Q: What does r²SCAN+rVV10 give for dicobalt hexacarbonyl tert-butylacetylene adsorbed on bare Si(100), with buckled dimers (p(2×2)) (coverage 0.42 per nm², intact) (remark: this method missed its lab check; partly dissociated, with a bond stretched by over 18%)?
A: The E_slab+ads − E_slab − E_ads,free is -3.50 eV.

Q: What does r²SCAN+rVV10//rev-vdW-DF2 give for SiH2I2 on the Si-terminated tetragonal WSi2(112) surface at an initial W coverage of 18.5 atoms/nm² (1.24 nm² cell) (remark: the same calculation in rev-vdW-DF2 missed its lab check on clean surfaces; an adsorbed state may be short-lived; it may split as it lands; the layer is metastable)?
A: The chemisorption or physisorption energy (negative if bound) is -2.28 eV.

Q: What does rev-vdW-DF2 give for HNMe2 adsorbed on TiN(111), with a full layer of F in the places of the next N (coverage 1.08 per nm², intact) (remark: not checked against measurements; an idealized termination)?
A: The E_slab+ads − E_slab − E_ads,free is -0.28 eV.

Task: estimate the RPBE//rev-vdW-DF2 result for CO adsorbed on Al-terminated γ-TiAl(110) precovered with 17.5 Al per nm² (1.37 nm² cell) (remark: the same calculation in rev-vdW-DF2 missed its lab check on clean surfaces).
Answer: chemisorption or physisorption energy (negative if bound) 0.09 eV and ΔΔE_ads vs. clean surface (positive = weaker binding) 0.99 eV

Task: estimate the rev-vdW-DF2 result for Si2H6 adsorbed on (111)-oriented, Ni/Si-terminated NiSi after prior adsorption of 1.7 CH2CHCH2 per nm² (1.16 nm² cell) (remark: this method missed its lab check on clean surfaces; an adsorbed state may be short-lived; it may split as it lands).
Answer: chemisorption or physisorption energy (negative if bound) -0.48 eV

Q: What does r²SCAN+rVV10 give for benzotriazole adsorbed on bare monoclinic HfO2(-111) (coverage 0.76 per nm², intact) (remark: at best metastable, as a reacted form is lower in r2SCAN+rVV10)?
A: The E_slab+ads − E_slab − E_ads,free is -1.82 eV.

Q: What does ωB97M-V//r²SCAN+rVV10 give for WF6 adsorbed on AlN(10-10) with one NH2 on each top Al and one H on each top N (coverage 1.08 per nm², intact) (remark: not checked against measurements; at best metastable, as a reacted form is lower in r2SCAN+rVV10; a bond of the surface opens)?
A: The E_slab+ads − E_slab − E_ads,free is -1.30 eV.

Q: What does RPBE//rev-vdW-DF2 give for N(CH3)2-precovered (2.6 nm⁻²), Si-terminated TaSi2(10-12) with adsorbed Si2Cl6 (1.53 nm² cell) (remark: the same calculation in rev-vdW-DF2 missed its lab check on clean surfaces)?
A: The chemisorption or physisorption energy (negative if bound) is 0.32 eV and the ΔΔE_ads vs. clean surface (positive = weaker binding) is -0.09 eV.

Task: estimate the r²SCAN+rVV10 result for WF6 on amorphous Si3N4 (4.3 F and 4.3 NH per nm²) (coverage 0.86 per nm², intact) (remark: not checked against measurements; one small patch, and a learned potential made the glass; the surface is metastable, as it has a lower form; at best metastable, as a reacted form is lower in r2SCAN+rVV10).
Answer: E_slab+ads − E_slab − E_ads,free -0.53 eV

Task: estimate the RPBE-D3//r²SCAN+rVV10 result for SiMe4 adsorbed on hydroxylated bixbyite In2O3(111), with 3.4 bridging OH per nm² (coverage 0.56 per nm², intact) (remark: not checked against measurements).
Answer: E_slab+ads − E_slab − E_ads,free -0.56 eV

Q: What does r²SCAN+rVV10 give for Hf(NMe2)4 adsorbed on bare rutile GeO2(110) (coverage 0.93 per nm², intact) (remark: not checked against measurements; depends on the slab's thickness; at best metastable, as a reacted form is lower in r2SCAN+rVV10)?
A: The E_slab+ads − E_slab − E_ads,free is -2.50 eV.

Q: What does ωB97M-V//r²SCAN+rVV10 give for methanol adsorbed on clean GaP(110) (coverage 0.80 per nm², intact) (remark: the same calculation in r2SCAN+rVV10 missed its lab check)?
A: The E_slab+ads − E_slab − E_ads,free is -1.12 eV.

Q: What does optB88-vdW//rev-vdW-DF2 give for Si2H6 adsorbed on Si-terminated PtSi(011) (axes b < a < c) precovered with 6.3 Cl per nm² (1.58 nm² cell) (remark: the same calculation in rev-vdW-DF2 missed its lab check on clean surfaces)?
A: The chemisorption or physisorption energy (negative if bound) is -0.39 eV and the ΔΔE_ads vs. clean surface (positive = weaker binding) is 0.05 eV.

Task: estimate the r²SCAN+rVV10 result for AlEt3 adsorbed on GaN(0001), with OH on three in four of the top Ga atoms and H2O on the rest (coverage 0.95 per nm², intact) (remark: not checked against measurements; the slab has an unscreened polarization field; counts from the monomer, though the vapour can be largely dimers; the surface is metastable, as it has a lower form; at best metastable, as a reacted form is lower in r2SCAN+rVV10).
Answer: E_slab+ads − E_slab − E_ads,free -1.34 eV

Q: What does r²SCAN+rVV10//rev-vdW-DF2 give for Ir(hfac)(CO)2 adsorbed on Ir(211) precovered with 2.2 Si per nm² (1.82 nm² cell, hfac: hexafluoroacetylacetonate) (remark: the same calculation in rev-vdW-DF2 missed its lab check on clean surfaces)?
A: The chemisorption or physisorption energy (negative if bound) is -4.17 eV.

Q: What does rev-vdW-DF2//r²SCAN+rVV10 give for Ru(acac)3 adsorbed on Si0.5Ge0.5(100)-(2×1), with one H on each dimer atom (coverage 0.41 per nm², intact) (remark: not checked against measurements; one random arrangement of the alloy)?
A: The E_slab+ads − E_slab − E_ads,free is -0.63 eV.